[LDA] Fe3GaSi2 in P6/mmm, +0.8% biaxial strain in the (0001) plane: density of states within about 0.4 eV of the Fermi level = 0.604 states/eV per atom, largest spin moment on one atom = 1.450 μB
[WC] TaVNb₂W₂C₆ in Amm2: density of states within about 0.4 eV of the Fermi level = 0.478 states/eV per atom
[rev-vdW-DF2] ordered PdNi₂Zn₀.₅Cd₂.₅ in I4/mmm: density of states within about 0.4 eV of the Fermi level = 0.431 states/eV per atom
[HSE06] antiperovskite Cr₃PtN (remark: not the ground state; doubtful): density of states within about 0.4 eV of the Fermi level = 0.593 states/eV per atom
[HSE06] AuZn in Pmma (remark: doubtful): density of states within about 0.4 eV of the Fermi level = 0.200 states/eV per atom, highest zone-centre vibration of the computed cell = 168.7 cm⁻¹
[r2SCAN+rVV10] WTiSe₃Te in P3m1: density of states within about 0.4 eV of the Fermi level = 0.357 states/eV per atom
[AM05] NbNi₂Si₂ in Fmmm: density of states within about 0.4 eV of the Fermi level = 0.566 states/eV per atom
[LDA] Si₅C in P-6m2: density of states within about 0.4 eV of the Fermi level = 0.125 states/eV per atom
[vdW-DF2] La₃YC₈ in Immm: density of states within about 0.4 eV of the Fermi level = 0.344 states/eV per atom
[rMS-RPBEl] ordered MgCuAs₀.₇₅P₀.₂₅ in I4mm: density of states within about 0.4 eV of the Fermi level = 0.062 states/eV per atom, energy of mixing from MgCuAs and MgCuP in the P4/nmm structure = 4.289 meV/atom
[rVV10] Hf3TiSe5Te3 in P3m1, at 4 GPa: density of states within about 0.4 eV of the Fermi level = 0.332 states/eV per atom
[PBEsol] Sn₅GeSi₃C₃ in P31m: density of states within about 0.4 eV of the Fermi level = 0.261 states/eV per atom, shear modulus (Hill average) = 36.54 GPa, Young's modulus (Hill average) = 95.08 GPa, highest zone-centre vibration of the computed cell = 539.1 cm⁻¹, energy of mixing from Ge2SiC and Sn2SiC in the P3m1 structure = 55.23 meV/atom, Poisson's ratio (Hill average) = 0.301